Q: What does HSE06 on r²SCAN+rVV10 geometries give for vacancy-compensated In-doped Pca2₁ ZrO2, In on 12.5% of cation sites and vacancies on 3.12% of O sites (zero stress, one Zr28In4O62 SQS supercell, coherent switching, oxygen moving across the cation planes, Pbcm pathway) (remark: not checked against measurements)?
A: The switching barrier is 155.8 meV per formula unit.

Q: What does r²SCAN ΔSCF on r²SCAN+rVV10 geometries give for an N atom (in a molecule with no bond to the surface; bonded to 2 C and Si; accepting an H bond from O) of intact adsorbed SiH2(NEt2)2 on amorphous SiO2 with 4.1 OH groups/nm² (adsorbed at an areal density of 0.69/nm²) (remark: its lab check passed, but had no case like this; one small patch, and a learned potential made the glass; the surface is metastable, as it has a lower form)?
A: The core-level N 1s binding energy (from the vacuum level of the adsorbate-free surface, calibrated to one measured line) is 403.89 eV.

Q: What does r²SCAN+rVV10 give for the ligand transfer Cl* + Hacac → acac* + HCl, which hands acac to a top Cu atom (originally bonded to 3 Cl) on (110) facet of CuCl (surface unit cell of 1.60 nm²) (remark: this method missed its lab check on barriers; a lower path may exist; the whole slab distorted, so it may not be the real surface)?
A: The activation barrier (from the adsorbed state) is 1.53 eV, the transition-state energy (relative to the separated reactants) is 0.62 eV and the reverse barrier (from the adsorbed products) is 0.02 eV.

Task: estimate the r2SCAN result for an O atom (bonded to 1 In, 1 Ga and 2 Zn; 3.24 Å from the defect) at interstitial H (charge -1; as H on metal; nearest metals Zn at 1.6 Å, In at 1.9 Å, Zn at 2.6 Å, Ga at 3.0 Å and In at 3.3 Å) in InGaZnO4 in the amorphous state (remark: not checked against measurements; a learned potential made the glass; usually not the lowest form at this charge; without the cell's charged background, about 0.2 eV higher per unit of positive charge; with the core hole its sign may differ).
Answer: initial-state O 1s binding-energy shift (relative to its element's mean in the defect-free film) -0.46 eV and initial-state O 1s binding-energy shift (relative to the same atom without the defect) -0.29 eV

Task: estimate the r²SCAN+rVV10//rev-vdW-DF2 result for Si-terminated TiSi(210) (lattice constants b < c < a) with adsorbed TiCl3 (remark: the same calculation in rev-vdW-DF2 missed its lab check on binding energies).
Answer: harmonic free energy of adsorption at 10 Pa (200 °C) -1.70 eV, harmonic free energy of adsorption at 10 Pa (300 °C) -1.42 eV and harmonic free energy of adsorption at 10 Pa (400 °C) -1.14 eV

Task: estimate the r²SCAN + one-dimensional multiphonon theory with HSE06 coupling result for the vacancy-B pair (V_Si–B_Ge) in zincblende SiGe (ordered alloy, total magnetic moment 1 μB for q = 0 and 2 μB for q = -1) (remark: the spin is unsure; from an extrapolated curve; other routes probably dominate; such values missed their lab check badly, and real capture can be far faster).
Answer: direct multiphonon capture cross-section at 300 K (electron capture at charge 0) 1.2e-21 cm²

Q: What does r²SCAN on HSE06 geometries give for the Hf self-interstitial in monoclinic HfO2 (P21/c, no. 14) (defect charge +3, electron spin 1/2, point symmetry ~C1)?
A: The net spin on all the Hf atoms is 0.73 electrons and the net spin on all the O atoms is 0.27 electrons.

Task: estimate the RPBE ΔSCF on r²SCAN+rVV10 geometries result for an O atom (bonded to 2 O, and to Rh of the surface) of intact adsorbed O3 on clean Rh(111) surface (adsorbed at an areal density of 1.01/nm²) (remark: not checked against measurements; at best metastable, as a reacted form is lower).
Answer: core-level O 1s binding-energy shift (relative to O bonded to 2 O in gaseous O3, after adding the adsorbate-free surface's work function) -9.07 eV

Q: What does r2SCAN give for an O atom (bonded to 1 In, 1 Ga and 2 Zn; to 1 In, 1 Ga and 1 Zn without the defect; 3.74 Å from the defect) at an O vacancy holding two H (charge 0; as two H on metals; the missing O was bonded to 2 In and 2 Zn; nearest metals Zn at 2.1 Å, Zn at 2.2 Å, In at 2.2 Å, In at 2.5 Å and Zn at 3.5 Å) in amorphous In-Ga-Zn oxide (In:Ga:Zn = 1:1:2) (remark: such values missed their lab check; a learned potential made the glass; the sign means little, as η is near 1)?
A: The quadrupole coupling C_Q of ¹⁷O is 2.67 MHz and the field-gradient asymmetry η is 0.96.

Task: estimate the r2SCAN result for an H atom (of a hydroxyl; nearest O at 0.976 and 1.86 Å; its O has Ga at 1.83 Å (which has 4 O), Ga at 2.16 Å (4 O)) at an O vacancy holding two H (charge +2; as one H on metal and a hydroxyl; the missing O was bonded to 3 Ga; nearest metals Ga at 2.0 Å, Ga at 2.2 Å, Ga at 2.6 Å, Ga at 3.2 Å and Ga at 3.4 Å) in amorphous In-Ga-O with In:Ga = 1:5 (remark: such values missed their lab check, which had only other elements; a learned potential made the glass).
Answer: quadrupole coupling C_Q of ²H 0.256 MHz and field-gradient asymmetry η 0.09

Q: What does r²SCAN+rVV10 give for the reaction Si-O + HF → Si-F + H-O of one molecule with one Si-O bond in organosilicate glass (SiCOH) with CH2 as a quarter of its bridges (modelled as Si32C16O48H32) (at one 1.62 Å bond picked as typical, with the attacked Si bonded to 4 O, and the leaving O to 2 Si at an angle of 144° to the bond, with the molecule beside it, before it reacts) (remark: the glass is a bond-switching model)?
A: The distance from the attacked Si to the leaving O is 1.65 Å, the distance from the attacked Si to the molecule's F is 3.57 Å, the distance from the molecule's F to the transferred H is 0.95 Å and the distance from the leaving O to the transferred H is 1.68 Å.

Q: What does DD-PBE0 on r²SCAN geometries give for Sn interstitial in a-AlN (energetically preferred site of each cell, arithmetic mean over cells) (remark: not checked against measurements; a learned potential made the glass)?
A: The transition level above valence band (+2/+1) is 1.94 eV and the transition level above valence band (+1/0) is 2.22 eV.

Q: What does PBE0-D3(BJ)//ωB97X-D3(BJ) give for the gas-phase dissociative electron attachment e⁻ + AsH2(tBu) → AsH(tBu)⁻ + H (remark: not checked against measurements)?
A: The thermochemical threshold energy at 0 K is 2.00 eV.

Q: What does r²SCAN+rVV10 give for vacancy-compensated Ca-doped Pca2₁ HfO2, Ca on 6.25% of cation sites and vacancies on 3.12% of O sites (zero pressure, single Hf30Ca2O62 SQS realization, uniform (no nucleation or domain walls) switching through the tetragonal phase) (remark: the tetragonal structure is distorted)?
A: The mean travel of the anions relative to the cations is 0.495 Å and the effective charge of an anion over its travel is -1.94 e.

Q: What does r²SCAN-D4//ωB97X-D3(BJ) give for the gas-phase ion-pair formation e⁻ + Mo(NtBu)2(NMe2)2 → Mo(NtBu)2(NMe2)⁺ + NMe2⁻ + e⁻ (remark: not checked against measurements)?
A: The thermochemical threshold energy at 0 K is 8.88 eV.

Q: What does PBEsol + harmonic transition-state theory on rescaled r²SCAN geometries and vibrations give for migration of the H interstitial in TiAl (P4/mmm, no. 123) (along [001], the slowest diffusion direction, tunneling neglected) (remark: not checked against measurements; run without spin, though r2SCAN would give the crystal moments)?
A: The log10 of the diffusivity in m²/s (100 °C) is -17.4, the log10 of the diffusivity in m²/s (400 °C) is -12.1, the log10 of the diffusivity in m²/s (800 °C) is -9.6, the activation energy of diffusion (Arrhenius slope at 400 °C) is 0.88 eV and the log10 of the diffusion prefactor D0 in m²/s (400 °C) is -5.5.

Task: estimate the r2SCAN result for an O atom (bonded to 4 Zn; 3.24 Å from the defect) at interstitial H (charge -1; as H on metal; nearest metals Zn at 1.6 Å, Zn at 1.7 Å, Zn at 3.2 Å, Zn at 3.2 Å and Zn at 3.2 Å) in amorphous Ga-Zn-O with Ga:Zn = 1:5 (remark: not checked against measurements; a learned potential made the glass; usually not the lowest form at this charge; without the cell's charged background, about 0.2 eV higher per unit of positive charge; with the core hole its sign may differ).
Answer: initial-state O 1s binding-energy shift (relative to its element's mean in the defect-free film) 0.21 eV and initial-state O 1s binding-energy shift (relative to the same atom without the defect) 0.12 eV

Q: What does harmonic transition-state theory on optB88-vdW//rev-vdW-DF2 give for dissociation of adsorbed SiHCl3 into SiCl3* and H* on Si-terminated t-MoSi2(112) (tetragonal) (remark: the same calculation in rev-vdW-DF2 missed its lab check on barriers)?
A: The log10 of the forward rate constant in s⁻¹ (200 °C) is 6.8, the log10 of the forward rate constant in s⁻¹ (300 °C) is 7.7, the log10 of the forward rate constant in s⁻¹ (400 °C) is 8.3, the log10 of the backward rate constant in s⁻¹ (300 °C, per site at unit coverages) is -2.5 and the log10 of the reaction probability per collision from the gas (300 °C) is -4.2.

Task: estimate the r²SCAN on r²SCAN+rVV10 geometries result for S-site-doped 2H-WS2 (P63/mmc) with an atomic ratio Cl/(S + Cl) of 1.56% (5.7×10²⁰ cm⁻³) (layered bulk, neutral dopants in a periodic supercell, undoped r2SCAN+rVV10 lattice parameters, without SOC) (remark: the same calculation in HSE06 missed its lab check).
Answer: optical effective mass (undoped host with as many electrons in rigid bands) 0.603 m_e and unscreened plasma energy (undoped host with as many electrons in rigid bands) 1.15 eV

Task: estimate the ωB97M-V/SMD//B3LYP-D4 result for the aqueous cleavage of the Si-Ge bond of Si(OSiH3)3-GeH3 (a cluster model of SiGe under its native oxide) by water (associative pathway in pure water, 3 extra explicit H2O) (remark: this method missed its lab check).
Answer: Gibbs energy of the reactant complex relative to the separated reactants (25 °C) 26.8 kJ/mol, Gibbs energy of the first transition state relative to the separated reactants (Si-O forms, 25 °C) 50.1 kJ/mol, Gibbs energy of the first intermediate relative to the separated reactants (adduct, 25 °C) 49.6 kJ/mol, Gibbs energy of the second transition state relative to the separated reactants (Si-Ge breaks and H transfer, 25 °C) 92.3 kJ/mol, Gibbs energy of the second intermediate relative to the separated reactants (with the bond broken and a new group on the center, 25 °C) 54.7 kJ/mol and Gibbs energy of the product complex relative to the separated reactants (25 °C) -85.4 kJ/mol

Q: What does r²SCAN + harmonic transition-state theory give for migration of the O interstitial in Ti5Si3 (P63/mcm, no. 193) (direction of minimum diffusivity, lying in the (001) plane) (remark: not checked against measurements)?
A: The log10 of the diffusivity in m²/s (100 °C) is -70.4, the log10 of the diffusivity in m²/s (400 °C) is -41.5, the log10 of the diffusivity in m²/s (800 °C) is -28.1, the activation energy of diffusion (Arrhenius slope at 400 °C) is 4.80 eV and the log10 of the diffusion prefactor D0 in m²/s (400 °C) is -5.5.

Q: What does CCSD(T)//PBE0-D3(BJ) give for the gas-phase reaction PH2(OEt) → PH + EtOH (remark: not checked against measurements; the products need a change of spin)?
A: The activation enthalpy at 298 K (one step) is 265.3 kJ/mol.

Task: estimate the r²SCAN+rVV10 result for a Cl atom (bonded to Si) of intact adsorbed Si(nPr)Cl3 on amorphous Al2O3 with 7.2 OH groups/nm² (adsorbed at an areal density of 0.90/nm²) (remark: one small patch, and a learned potential made the glass; the surface is metastable, as it has a lower form; at best metastable, as a reacted form is lower; a bond of the surface opens).
Answer: bond length Cl-Si 2.08 Å and height above the adsorbate-free surface's top heavy atom 0.8 Å

Q: What does ωB97M-V//ωB97X-D3(BJ) give for the gas-phase dissociation InMe2(Me-amd)⁻ (rearranged) → InMe(Me-amd) + CH3⁻ (Me-amd: N,N'-dimethylacetamidinato) (remark: not checked against measurements; the ion is at best metastable)?
A: The dissociation energy at 0 K is 2.40 eV.